First-principles data

| crystal | symmetry | method | result |
|---|---|---|---|
| Sm2Te5 | Cmcm | r2SCAN+rVV10 | interband ε2 (0.5 eV) 25; interband ε2 (0.75 eV) 14; interband ε2 (1 eV) 6.6; interband ε2 (1.25 eV) 4.5; interband ε2 (1.5 eV) 3.5; interband ε2 (2 eV) 2.8 |
| monoclinic Cs₆AuBr₂Cl₃ | C2/m, monoclinic | r2SCAN+rVV10 | electron density of states mass 1.2 m_e; effective density of conduction states at 300 K 3.5e+19 per cm³; distance to the next conduction band 0.27 eV; hole mass 5.8 m_e; hole density of states mass 6.1 m_e; effective density of valence states at 300 K 3.8e+20 per cm³ |
| cubic Ba₂MnNbS₆ | Fm3̄m, cubic | r2SCAN | band centre from the Fermi level (filled shells, S 3p) -2.54 eV |
| tetragonal BaFeRuP₂ | I4̄m2, tetragonal | r2SCAN | resistivity times mean free path along worst axis 118 ×10⁻¹⁶ Ω m² |